Relaxed structures from a DFT study of the etch step (*NH)2(*O)Si(OH) + HF(g) + NH3(g) → (*NH)2SiF(OH) + *OH + NH3(g) (HF breaking the Si-O back bond, with NH3 as the proton's relay) on amorphous Si2N2O with 1.7 NH2, 3.4 OH and 3.4 NH per nm²

They can include metastable forms, forms that only their symmetry keeps from distorting, and reference structures, such as a clean host or a free molecule. Many lattices were held, and may come from another functional. Learned potentials proposed many of the starting structures, and made any amorphous part.

A slab (1 F, 25 H, 38 N, 18 O and 35 Si atoms), relaxed in r2SCAN+rVV10 with the first 43 atoms held:
117
Lattice="10.922 0 0 0.0679 10.7905 0 0 0 27.5" pbc="T T F"
H 0.708 9.594 6
H 10.115 7.177 6.79
N 0.896 10.101 6.853
H 7.609 5.787 6.981
H 4.85 7.588 7.139
H 3.106 3.447 7.18
H 0.412 4.178 7.151
H 6.426 8.573 7.28
H 3.903 5.499 7.486
H 7.761 3.693 7.649
O 9.733 1.228 7.785
H 4.053 0.94 7.923
N 7.094 8.241 7.956
Si 10.594 10.637 7.956
N 2.712 3.195 8.079
Si 4.576 6.609 8.206
Si 7.427 6.565 8.23
Si 10.137 7.73 8.165
N 9.49 9.339 8.226
N 7.232 0.273 8.261
Si 1.631 9.395 8.302
H 3.095 9.39 8.338
N 7.762 3.069 8.437
Si 1.142 3.917 8.402
H 6.286 0.528 8.525
Si 8.35 1.501 8.583
N 0.922 7.84 8.628
Si 3.59 1.934 8.909
Si 7.85 9.495 8.861
N 6.018 6.035 9.082
N 8.939 6.819 9.06
N 0.775 10.541 9.269
N 3.588 7.161 9.469
O 0.424 2.97 9.571
N 1.164 5.246 9.554
Si 1.85 6.815 9.665
O 4.874 2.335 9.835
O 2.588 1.441 10.069
Si 8.107 3.356 10.133
N 8.503 1.684 10.305
N 9.365 4.446 10.44
Si 9.002 6.091 10.548
Si 0.161 4.258 10.594
Si 1.462 0.435 10.613
N 7.66 9.657 10.616
Si 6.161 5.458 10.719
N 6.689 3.824 10.952
Si 3.834 7.17 11.195
Si 7.777 0.535 11.253
Si 5.582 2.547 11.279
O 10.33 6.614 11.292
N 2.1 7.246 11.349
O 2.444 10.025 11.288
N 7.513 6.314 11.372
O 4.799 5.884 11.483
N 0.449 1.037 11.902
N 6.274 1.093 11.949
Si 1.8 8.761 12.076
N 0.133 9.098 12.093
O 4.386 8.375 12.154
O 4.61 3.274 12.303
N 0.378 4.023 12.342
Si 7.954 9.232 12.333
N 8.811 10.739 12.537
Si 10.398 7.638 12.56
Si 10.475 10.61 12.694
Si 0.819 2.429 12.878
Si 7.955 6.432 13.016
N 8.799 7.922 12.97
N 2.429 2.317 13.363
N 6.632 9.389 13.439
Si 5.908 0.227 13.455
Si 3.686 3.455 13.591
Si 10.672 5.067 13.717
N 8.913 5.166 13.739
N 0.317 6.716 13.711
N 2.309 8.63 13.732
Si 3.97 9.004 13.666
O 3.433 5.021 13.761
N 4.29 10.724 13.785
O 10.871 2.126 14.258
N 6.832 6.505 14.282
O 10.725 10.447 14.326
Si 3.224 1.2 14.437
H 3.066 5.484 14.554
O 6.558 1.113 14.674
Si 6.448 8.155 14.711
Si 1.363 7.601 14.76
N 4.302 2.524 14.936
O 6.684 3.821 14.953
Si 7.667 5.115 14.996
N 4.756 8.213 14.959
H 4.378 7.288 15.134
Si 0.318 0.87 15.24
N 0.316 4.528 15.247
Si 5.956 2.435 15.418
N 2 0.694 15.518
H 10.875 3.612 15.486
H 10.863 9.086 15.518
N 2.247 6.447 15.715
O 0.538 8.425 15.903
O 7.342 8.589 16.008
H 2.289 10.769 16.204
H 3.03 3.461 16.325
Si 1.428 5.084 16.399
H 2.83 6.902 16.415
H 7.659 7.85 16.543
N 8.213 5.355 16.587
H 9.536 0.828 16.674
O 10.489 0.969 16.668
H 9.167 5.665 16.733
O 2.479 3.978 16.938
N 6.261 2.21 17.08
H 7.973 4.654 17.276
H 6.265 1.259 17.422
F 0.659 5.518 17.723
H 5.811 2.812 17.756

A slab (1 F, 28 H, 39 N, 18 O and 35 Si atoms), relaxed in r2SCAN+rVV10 with the first 43 atoms held:
121
Lattice="10.922 0 0 0.0679 10.7905 0 0 0 27.5" pbc="T T F"
H 0.708 9.594 6
H 10.115 7.177 6.79
N 0.896 10.101 6.853
H 7.609 5.787 6.981
H 4.85 7.588 7.139
H 3.106 3.447 7.18
H 0.412 4.178 7.151
H 6.426 8.573 7.28
H 3.903 5.499 7.486
H 7.761 3.693 7.649
O 9.733 1.228 7.785
H 4.053 0.94 7.923
N 7.094 8.241 7.956
Si 10.594 10.637 7.956
N 2.712 3.195 8.079
Si 4.576 6.609 8.206
Si 7.427 6.565 8.23
Si 10.137 7.73 8.165
N 9.49 9.339 8.226
N 7.232 0.273 8.261
Si 1.631 9.395 8.302
H 3.095 9.39 8.338
N 7.762 3.069 8.437
Si 1.142 3.917 8.402
H 6.286 0.528 8.525
Si 8.35 1.501 8.583
N 0.922 7.84 8.628
Si 3.59 1.934 8.909
Si 7.85 9.495 8.861
N 6.018 6.035 9.082
N 8.939 6.819 9.06
N 0.775 10.541 9.269
N 3.588 7.161 9.469
O 0.424 2.97 9.571
N 1.164 5.246 9.554
Si 1.85 6.815 9.665
O 4.874 2.335 9.835
O 2.588 1.441 10.069
Si 8.107 3.356 10.133
N 8.503 1.684 10.305
N 9.365 4.446 10.44
Si 9.002 6.091 10.548
Si 0.161 4.258 10.594
Si 1.452 0.444 10.609
N 7.655 9.66 10.623
Si 6.16 5.466 10.727
N 6.688 3.829 10.954
Si 3.834 7.182 11.186
Si 7.771 0.539 11.265
Si 5.568 2.568 11.291
O 10.335 6.622 11.283
N 2.102 7.265 11.345
O 2.442 10.039 11.276
N 7.52 6.313 11.378
O 4.795 5.895 11.498
N 0.417 1.041 11.884
N 6.273 1.115 11.986
O 4.404 8.38 12.134
Si 1.797 8.784 12.071
N 0.128 9.116 12.109
O 4.594 3.381 12.284
N 0.427 4.025 12.313
Si 7.961 9.212 12.34
Si 10.418 7.639 12.559
N 8.793 10.733 12.555
Si 10.463 10.626 12.711
Si 0.826 2.421 12.853
Si 7.999 6.401 13.018
N 8.818 7.906 12.982
N 2.45 2.224 13.277
Si 5.93 0.186 13.471
N 6.653 9.337 13.471
Si 3.655 3.384 13.57
N 8.989 5.145 13.719
Si 10.746 5.069 13.698
N 0.37 6.734 13.693
N 2.313 8.675 13.714
Si 3.985 8.977 13.65
N 4.318 10.683 13.74
O 3.146 4.826 14.082
O 10.903 2.18 14.251
N 6.856 6.408 14.264
O 10.706 10.518 14.35
Si 3.24 1.127 14.372
O 6.585 1.027 14.737
Si 6.425 8.044 14.706
N 4.34 2.434 14.848
Si 1.375 7.668 14.769
O 6.815 3.686 14.869
N 4.761 8.193 14.937
Si 7.733 5.024 14.962
N 0.592 4.58 15.153
Si 0.34 0.944 15.262
Si 5.953 2.405 15.407
H 4.211 7.464 15.394
H 10.889 9.196 15.398
N 2.03 0.677 15.472
Si 2.23 5.009 15.457
H 0.28 3.728 15.593
N 2.343 6.676 15.784
O 0.478 8.499 15.852
H 7.61 0.12 16.085
O 7.3 8.367 16.066
H 2.243 0.015 16.21
H 3.313 3.351 16.367
N 8.297 5.276 16.547
H 7.63 7.556 16.485
H 9.222 5.694 16.589
O 10.59 1.053 16.699
O 2.817 4.125 16.687
H 2.204 6.916 16.76
N 7.985 0.044 17.04
H 9.891 1.743 16.985
H 8.902 10.276 17.017
N 5.965 2.282 17.101
H 8.313 4.439 17.131
H 8.223 1.04 17.362
F 8.723 2.454 17.445
H 6.824 2.548 17.577
H 5.149 2.596 17.605
H 7.344 10.378 17.603

A slab (1 F, 28 H, 39 N, 18 O and 35 Si atoms), relaxed in r2SCAN+rVV10 with the first 43 atoms held:
121
Lattice="10.922 0 0 0.0679 10.7905 0 0 0 27.5" pbc="T T F"
H 0.708 9.594 6
H 10.115 7.177 6.79
N 0.896 10.101 6.853
H 7.609 5.787 6.981
H 4.85 7.588 7.139
H 3.106 3.447 7.18
H 0.412 4.178 7.151
H 6.426 8.573 7.28
H 3.903 5.499 7.486
H 7.761 3.693 7.649
O 9.733 1.228 7.785
H 4.053 0.94 7.923
N 7.094 8.241 7.956
Si 10.594 10.637 7.956
N 2.712 3.195 8.079
Si 4.576 6.609 8.206
Si 7.427 6.565 8.23
Si 10.137 7.73 8.165
N 9.49 9.339 8.226
N 7.232 0.273 8.261
Si 1.631 9.395 8.302
H 3.095 9.39 8.338
N 7.762 3.069 8.437
Si 1.142 3.917 8.402
H 6.286 0.528 8.525
Si 8.35 1.501 8.583
N 0.922 7.84 8.628
Si 3.59 1.934 8.909
Si 7.85 9.495 8.861
N 6.018 6.035 9.082
N 8.939 6.819 9.06
N 0.775 10.541 9.269
N 3.588 7.161 9.469
O 0.424 2.97 9.571
N 1.164 5.246 9.554
Si 1.85 6.815 9.665
O 4.874 2.335 9.835
O 2.588 1.441 10.069
Si 8.107 3.356 10.133
N 8.503 1.684 10.305
N 9.365 4.446 10.44
Si 9.002 6.091 10.548
Si 0.161 4.258 10.594
Si 1.458 0.44 10.607
N 7.659 9.652 10.608
Si 6.164 5.467 10.731
N 6.687 3.829 10.953
Si 7.766 0.533 11.248
Si 3.834 7.174 11.186
Si 5.569 2.563 11.288
O 10.34 6.607 11.286
N 2.102 7.254 11.347
O 2.453 10.035 11.267
N 7.523 6.312 11.395
O 4.795 5.888 11.5
N 0.436 1.038 11.89
N 6.258 1.094 11.94
O 4.389 8.378 12.131
Si 1.809 8.78 12.062
N 0.14 9.107 12.084
O 4.61 3.35 12.318
N 0.426 4.012 12.322
Si 7.962 9.209 12.318
Si 10.427 7.637 12.549
N 8.801 10.727 12.529
Si 10.466 10.616 12.683
Si 0.84 2.41 12.875
Si 8.004 6.42 13.041
N 8.831 7.917 12.973
N 2.458 2.223 13.338
Si 5.923 0.183 13.432
N 6.628 9.335 13.402
Si 3.69 3.361 13.62
N 8.985 5.149 13.74
Si 10.742 5.06 13.7
N 0.369 6.728 13.696
N 2.315 8.674 13.713
Si 3.991 8.977 13.653
N 4.312 10.684 13.761
O 3.172 4.807 14.117
O 10.899 2.15 14.266
N 6.898 6.465 14.324
O 10.722 10.479 14.317
Si 3.244 1.122 14.435
O 6.628 1.038 14.635
Si 6.45 8.113 14.709
O 6.699 3.755 14.818
Si 1.39 7.652 14.751
N 4.361 2.418 14.92
N 4.772 8.191 14.935
Si 7.713 5.023 14.97
N 0.587 4.566 15.161
Si 0.307 0.895 15.267
H 4.261 7.412 15.344
H 10.939 9.229 15.32
Si 6.027 2.361 15.376
N 2.003 0.683 15.523
H 0.324 3.657 15.514
Si 2.231 4.99 15.47
N 2.327 6.66 15.78
O 0.482 8.518 15.824
O 7.343 8.521 16.003
H 7.509 9.459 16.249
H 2.206 0.015 16.259
H 3.338 3.366 16.431
N 8.331 5.073 16.556
H 9.337 5.182 16.617
O 10.504 0.954 16.685
O 2.804 4.129 16.722
H 9.579 0.591 16.831
H 2.31 6.94 16.753
N 6.37 2.161 17.021
H 10.232 8.311 17.146
H 8.03 4.313 17.157
F 8.361 10.616 17.218
H 6.919 1.351 17.299
H 8.67 7.77 17.375
H 8.985 9.407 17.639
H 5.83 2.559 17.771
N 9.394 8.39 17.753
H 9.615 8.157 18.713
